{"formula": "Zr2In", "sg": "C2/m", "case": "(100) surface, 11.5 Å film", "xc": "r2SCAN", "surface energy σ [J m⁻²]": 1.4}
{"formula": "BaCdP2O7", "sg": "P-1", "case": "neutral P on the Cd site, calculated in a cell of 44 atoms", "xc": "r2SCAN+D3(BJ)", "total spin magnetic moment of the cell [Bohr magnetons]": 1, "maximum site-projected spin moment [Bohr magnetons]": 0.256}
{"formula": "Sr2Pb (001) surface", "sg": "Pnma", "case": "15.1 Å slab", "xc": "r2SCAN+SOC", "remark": "doubtful: it includes the strain energy of another functional's geometry", "surface energy σ [J m⁻²]": 0.5}
{"formula": "Zr6CoSe2", "sg": "P31m", "case": "neutral Zr vacancy (14-fold site), 27-atom supercell, elemental reference states", "xc": "HSE06", "remark": "doubtful: it includes the strain energy of another functional's geometry", "E_f [eV]": 2.7}
{"formula": "In3Ga5Se4S4", "sg": "P1", "case": "Sb substituting for S (site 2 of 4), 1 in 8", "xc": "rVV10", "ΔE_sub [eV]": 2.0}
{"formula": "MgZrN2", "sg": "Pnma", "case": "Cu replacing Mg, on 1 of 8 sublattice sites", "xc": "PBEsol", "total spin magnetic moment of the cell [Bohr magnetons]": 1, "maximum site-projected spin moment [Bohr magnetons]": 0.408}
{"formula": "Ti2Co3NiSi2Ge2", "sg": "C2", "xc": "PBEsol", "electronic DOS in a window of about ±0.4 eV centered on the Fermi energy [states/eV per atom]": 0.748, "Ti2Co3NiSi4–Ti2Co3NiGe4 mixing energy (C222 endmembers as reference) [meV per atom]": 1.652}
{"formula": "Zr4RuAlC2", "sg": "P-6m2", "case": "Ge replacing C, on 1 of 8 sublattice sites", "xc": "r2SCAN+SOC", "electronic DOS in a window of about ±0.4 eV centered on the Fermi energy [states/eV per atom]": 0.532}